Simulation summary

## SrLaCdSbO6 (Pc)
HSEsol results
net magnetization: 0.0 μB per atom

## Ni2TiSi2O8 (P21/c)
r²SCAN+U results
net magnetization: 0.0 μB per atom

## monoclinic LaTaO4 (P21/c)
r2SCAN meta-GGA results
net magnetization: 0.0 μB per atom

## BaThRh2 (P-6m2)
r2SCAN meta-GGA results
net magnetization: 0.0 μB per atom

## PtZn2Al4 (Cmcm)
r2SCAN meta-GGA results
net magnetization: 0.0 μB per atom

## TiV2ZnC2 (R-3m)
r2SCAN meta-GGA results
net magnetization: 0.0 μB per atom

## Lu3Mg2GaGe2O12 (I41/acd)
r2SCAN meta-GGA results
net magnetization: 0.0 μB per atom

## Ac3AlTe6 (P21212)
r2SCAN meta-GGA results
net magnetization: 0.0 μB per atom